DFT results

1. orthorhombic HfSr2O4 [Pbam, #55], (111) surface plane: r2SCAN (remark: on (111), next to O and Sr) ΔE‡_diss from H2(g) (r²SCAN) 0.08 eV, energy barrier for H2 dissociation from the molecularly adsorbed state (r²SCAN) 0.21 eV, r2SCAN saddle-point energy for H2 dissociation 0.08 eV, adsorption energy ΔE_ads of H2 dissociated into neighboring fragments, calculated with r2SCAN -0.22 eV
2. orthorhombic Re2MoAs7 [Cmce, #64], (113) surface plane: the study of a molecule's splitting in DFT (r2SCAN, on a path from the gas that only a learned potential relaxed) (remark: on (113)) ΔE‡_diss from H2(g) (r²SCAN) 0 eV
3. cubic AlNd3Br3 [Pm-3m, #221], (100) surface plane: r2SCAN (remark: on the Nd2AlBr side of (100), nearest to Al and Nd) ΔE‡_diss from H2(g) (r²SCAN) 0.34 eV, energy barrier for H2 dissociation from the molecularly adsorbed state (r²SCAN) 0.61 eV, r2SCAN saddle-point energy for H2 dissociation 0.34 eV, adsorption energy ΔE_ads of H2 dissociated into neighboring fragments, calculated with r2SCAN -0.03 eV
4. orthorhombic In3Au7Pd8 [Amm2, #38], (119) surface plane: r2SCAN (remark: on the first side of (119), with the saddle 0.16 eV below the gas) ΔE‡_diss from H2(g) (r²SCAN) 0 eV
5. monoclinic Ga31Ho16Sb [Cm, #8], (101) surface plane: r2SCAN (remark: on the Ga3Sb side of (101), next to Ho) ΔE‡_diss from H2(g) (r²SCAN) 0.07 eV, energy barrier for H2 dissociation from the molecularly adsorbed state (r²SCAN) 0.31 eV, r2SCAN saddle-point energy for H2 dissociation 0.07 eV
6. Ir3Zn2Al2 [I4/mmm], (001) surface: r2SCAN (remark: on (001), next to Ir and Zn) ΔE‡_diss from H2(g) (r²SCAN) 1.08 eV, r2SCAN saddle-point energy for H2 dissociation 1.08 eV, adsorption energy ΔE_ads of H2 dissociated into neighboring fragments, calculated with r2SCAN 0.19 eV
7. Ni2SbAs [Pmmn], (001) surface: r2SCAN (remark: on (001), next to Ni) ΔE‡_diss from H2(g) (r²SCAN) 0.36 eV, r2SCAN saddle-point energy for H2 dissociation 0.36 eV
8. MnP-type RuP, (011) surface plane: r2SCAN (remark: on (011), next to P and Ru) ΔE‡_diss from H2(g) (r²SCAN) 0.12 eV
9. rhombohedral LaCaPTe [R3m, #160], (11-20) surface plane: r2SCAN (remark: on (11−20), next to La and P) ΔE‡_diss from H2(g) (r²SCAN) 0.08 eV, energy barrier for H2 dissociation from the molecularly adsorbed state (r²SCAN) 0.25 eV, r2SCAN saddle-point energy for H2 dissociation 0.08 eV
10. Ta4GaPb2 [I4/mmm], (001) surface: r2SCAN (remark: on (001), next to Ta) ΔE‡_diss from H2(g) (r²SCAN) 1.26 eV, r2SCAN saddle-point energy for H2 dissociation 1.26 eV, adsorption energy ΔE_ads of H2 dissociated into neighboring fragments, calculated with r2SCAN 0.81 eV
11. tetragonal CuSbAs2 [I-42d, #122], (112) surface plane: r2SCAN (remark: on the As side of (112), next to As) ΔE‡_diss from H2(g) (r²SCAN) 0.75 eV, adsorption energy ΔE_ads of H2 dissociated into neighboring fragments, calculated with r2SCAN -0.92 eV, r2SCAN saddle-point energy for H2 dissociation 0.75 eV
12. ZrRh2SnSb2 [P-4m2], (001) surface: r2SCAN (remark: on (001), with the saddle 0.20 eV below the gas) ΔE‡_diss from H2(g) (r²SCAN) 0 eV